Simulation summary

Formula & System & Method & Remark & Result \\
\hline
nitrogen substituting for oxygen together with added hydrogen near the amorphous HfO$_{2}$/amorphous InGa$_{3}$Zn$_{2}$O$_{8}$ interface & at a depth of 6.4 Å in amorphous InGa$_{3}$Zn$_{2}$O$_{8}$ from interface 1 & r2SCAN & one site in one model; a metastable level in HSE06; the passivant doesn't stay bonded at the defect; its depth differs with its charge; the same calculation in HSE06 missed its lab check & +1/0 trap level above the valence band edge of amorphous InGa$_{3}$Zn$_{2}$O$_{8}$ 0.14 eV \\
oxygen interstitial close to the amorphous Al$_{2}$O$_{3}$/amorphous InGa$_{3}$Zn$_{2}$O$_{8}$ interface & depth of 1.6 Å in amorphous InGa$_{3}$Zn$_{2}$O$_{8}$ from interface 2, 1 O neighbor(s) in charge state +2, 2 Ga and 1 Zn neighbor(s) in charge state -2 & r2SCAN & one site in one model; the glass itself may hold the carrier; includes a wider rearrangement of the stack; not converged with the cell's size; the same calculation in HSE06 missed its lab check & +2/+1 trap level above the valence band edge of amorphous InGa$_{3}$Zn$_{2}$O$_{8}$ 0.30 eV \\